formula; system; functional; remark; log10 reaction rate (s⁻¹ per free site, from gas, 1 Torr, 25 °C); log10 reaction rate (s⁻¹ per free site, from gas, 1 Torr, 250 °C); log10 reaction rate (s⁻¹ per free site, from gas, 1 Torr, 600 °C); log10 of the rate constant in s⁻¹ for passage from the adsorbed state through the TS at 25 °C; log10 of the rate constant in s⁻¹ for passage from the adsorbed state through the TS at 250 °C; log10 of the rate constant in s⁻¹ for passage from the adsorbed state through the TS at 600 °C
(101) surface of α-cristobalite SiO₂ with a single-silanol density of 4.9 nm⁻²; etch step (*O)3Si(SH) + HF(g) → (*O)2SiF(SH) + *OH (HF breaking the Si-O back bond), lateral cell size: 1.63 nm²; transition-state theory on rev-vdW-DF2//r2SCAN+rVV10; r2SCAN+rVV10 missed its lab check on barriers; -10.8; -5.3; -2.3; -8.7; 0.1; 4.8
(2×1) Si(100) with one fluorine atom chemisorbed on each atom of the surface dimers; "etch step (*O)(*Si)(*SiF)SiF + HF(g) → (*Si)(*SiF)SiF2···*OH (HF adding across the Si-O back bond; O inserted in one of its back bonds), lateral cell size: 1.18 nm²"; transition-state theory on HSE06-D3(BJ)//r2SCAN+rVV10 with a CCSD(T) cluster correction; r2SCAN+rVV10 missed its lab check on barriers; -14.0; -6.9; -3.0; -9.9; -0.6; 4.3